First-principles data

Q: What does r2SCAN give for the Li_i defect in cubic gallium arsenide (charge state +1)?
A: The Bader charge of As (mean over 4 atoms 2.5 Å from the defect's centre) is -0.81 e, the Bader charge of Ga (mean over 6 atoms 2.9 Å from the defect's centre) is 0.63 e and the Bader charge of As (mean over 5 atoms 4.7 Å from the defect's centre) is -0.66 e.

Task: estimate the ωB97M-V/C-PCM//B3LYP-D4 result for the aqueous cleavage of the Si-N bond of Si(OH)2-NH in the ring Si(OH)2NH(SiH2NH) (a cluster model of silicon nitride) by HF (3 further explicit waters, etchant at 1 mol/L, direct path with no adduct) (remark: this method missed its lab check; ωB97M-V's Si-N barriers are far below those from measured etch rates).
Answer: Gibbs energy barrier at 25 °C (largest rise from the reactants or any minimum reached first, even off the path) 57.6 kJ/mol and log10 of the Eyring rate per bond in s⁻¹ (25 °C, 1 mol/L of etchant) 2.7

Q: What does DD-r2SCAN give for the N_C defect in carbon (C) (space group Fd-3m) (ground-state configuration in each charge state)?
A: The relaxation volume (charge 0) is 1.5 Å³, the slope of the formation energy with tensile biaxial strain in the (001) plane (charge 0) is -81 meV/%, the slope of the formation energy with tensile strain under uniaxial stress along [110] (charge 0, minimum over orientations) is -122 meV/% and the slope of the formation energy with tensile strain under uniaxial stress along [110] (charge 0, maximum over orientations) is 42 meV/%.

Task: estimate the PBE0-D3(BJ)/SMD//B3LYP-D4 with no outer waters result for the solution-phase binding step Cl⁻ + [MoCl5(H2O)]⁻ ⇄ [MoCl6]²⁻ + H2O (solvent: water) (remark: the same calculation in ωB97M-V/SMD missed its lab check; the method's mean absolute error on like measurements is 8.8 log units; a species may have a lower form).
Answer: log10 of the binding constant at 25 °C 5.2

Q: What does LAK give for Chevrel phase LiMo6Se8 (DFT-r2SCAN optimised crystal structure)?
A: The mean Fermi velocity is 1.65 ×10⁵ m/s.

Q: What does LAK ΔSCF on r2SCAN geometries give for a Ga atom (with a share of the trapped electrons; neighbours O at 1.88, 1.89 and 1.94 Å; nearest metal Zn at 2.75 Å; 1.46 Å from the defect) at an O vacancy (charge 0; the missing O was bonded to 2 In, 1 Ga and 1 Zn; nearest metals Ga at 1.5 Å, In at 1.9 Å, Zn at 2.0 Å, In at 2.6 Å and Ga at 3.0 Å) in amorphous InGaZnO_x (In/Ga/Zn molar ratio 3/1/2) (remark: not checked against measurements; a learned potential made the glass)?
A: The core-level Ga 2p binding-energy shift (relative to its element's mean in the defect-free film) is -0.50 eV.

Task: estimate the DLPNO-CCSD(T)/CBS//B3LYP-D4 plus ωB97M-V/SMD solvation result for HF-induced Si–C bond scission in Si(OSiH3)(OH)2–CH3 (low-k OSG cluster model) in water (with 3 extra explicit water molecules and 1 M etchant, via an associative route other than the lowest route identified) (remark: this method missed its lab check).
Answer: Gibbs energy barrier at 25 °C (largest rise from the reactants or any minimum reached first) 175.5 kJ/mol

Task: estimate the transition-state theory on HSE06-D3(BJ)//r2SCAN+rVV10 with a ωB97M-V cluster correction result for the reaction PH3(g) → PH2* + H* (dissociative adsorption) at the two atoms of one dimer (bare Si and bare Si) on Cl/Si(001)-(2×1), Cl-covered everywhere but the reaction site (2.36 nm² slab cell) (remark: r2SCAN+rVV10 missed its lab check on barriers).
Answer: log10 of the rate constant of crossing the barrier in s⁻¹ (from the adsorbed state, 1000 °C) 9.0

Q: What does transition-state theory on r2SCAN+rVV10 give for the reaction WF6 → WF5* + F* on bare Ru(0001) slab (cell footprint 1.01 nm², gas pressure set to 10 Pa) (remark: this method missed its lab check on sticking probabilities; a higher saddle may lie on the way; the product can fall back, so it assumes a further step that takes 1 s)?
A: The log10 of the net rate per site in s⁻¹, ignoring competing reactions (150 °C) is 4.0, the log10 of the net rate per site in s⁻¹, ignoring competing reactions (250 °C) is 2.5, the log10 of the net rate per site in s⁻¹, ignoring competing reactions (350 °C) is 0.1 and the log10 of the net rate per site in s⁻¹, ignoring competing reactions (450 °C) is -1.6.

Q: What does LAK on r2SCAN geometries give for an O atom (bonded to 2 Ga and 1 Zn; 2.55 Å from the defect) at interstitial H (charge -1; as a hydroxyl; nearest metals Zn at 2.5 Å, Zn at 2.5 Å, Zn at 2.5 Å, Ga at 3.2 Å and Ga at 3.2 Å) in amorphous InGaZnO_x (In/Ga/Zn molar ratio 1/2/1) (remark: such values missed their lab check; a learned potential made the glass; metals trap two of the electrons, and in HSE06 such forms are almost never as stable as charge +1; includes a lasting rearrangement of the glass)?
A: The quadrupole coupling C_Q of ¹⁷O is 4.59 MHz.

Q: What does r2SCAN+rVV10 give for the antipolar Pbca phase of Hf0.5Zr0.5O2 with 3.12% C substitution on the cation sublattice (fully relaxed, single Zr16Hf15CO64 SQS)?
A: The volume per cation site is 33.34 Å³.

Task: estimate the ωB97X-D3(BJ) result for gaseous ZrF⁺ (triplet, cation of: zirconium monofluoride).
Answer: Zr-F distance 1.828 Å

Q: What does PBEsol ΔSCF on r2SCAN+rVV10 geometries give for a surface N atom (bonded to H and Si, and to Ti of the adsorbate; accepting an H bond from N; 0.1 Å above the adsorbate-free surface's top heavy atom) beside intact adsorbed TiI4 on β-Si3N4(0001) slab terminated by 6.0 NH2 and 6.0 NH per square nanometer of surface (adsorbed at a surface density of 0.67 × 10¹⁴ per cm²) (remark: its lab check passed, but had no case like this; a bond of the surface opens)?
A: The core-level N 1s binding energy (from the vacuum level of the adsorbate-free surface, calibrated to one measured line) is 400.94 eV and the core-level N 1s binding-energy shift (relative to the substrate's own line) is 0.39 eV.

Q: What does transition-state theory on optB88-vdW//r2SCAN+rVV10 give for the reaction [C2H6N]* + Ru(dmbd)(CO)3 → [C2H6N]Ru(dmbd)(CO)2* + CO (Ru(dmbd)(CO)3 = tricarbonyl(2,3-dimethylbutadiene)ruthenium) at a full inhibitor layer of bis(dimethylamino)dimethylsilane (bound by SiMe2(NMe2)2 → SiC4H12N* + C2H6N*; 1.1 per nm²), less one molecule per cell, on clean (100) surface of TiN (cell footprint 1.78 nm², gas pressure set to 10 Pa) (remark: not checked against measurements; a lower path may exist; from a constrained structure, not a true saddle; with estimated vibrations)?
A: The log10 of the net rate per site in s⁻¹, ignoring competing reactions (150 °C) is -21.6, the log10 of the net rate per site in s⁻¹, ignoring competing reactions (250 °C) is -16.7 and the log10 of the net rate per site in s⁻¹, ignoring competing reactions (350 °C) is -14.6.

Q: What does r2SCAN give for (O2)_i in a-InGaZnO4 (charge q = 0, triplet-state O2, no bonds from either O to metal cations) (remark: a learned potential made the glass)?
A: The O-O bond length is 1.206 Å, the highest harmonic wavenumber of the defect's atoms, with the host held is 1560 cm-1 and the mean Bader charge of that O is -0.06 e.

Task: estimate the harmonic transition-state theory on rev-vdW-DF2 result for splitting of CH3N(CH)CH* into co-products CH3NCH* and CH* on the (110) face of molybdenum (remark: this method missed its lab check on barriers).
Answer: log10 of the forward rate constant in s⁻¹ (200 °C) 7.1, log10 of the forward rate constant in s⁻¹ (300 °C) 8.3, log10 of the forward rate constant in s⁻¹ (400 °C) 9.1 and log10 of the backward rate constant in s⁻¹ (300 °C, per site at unit coverages) -6.8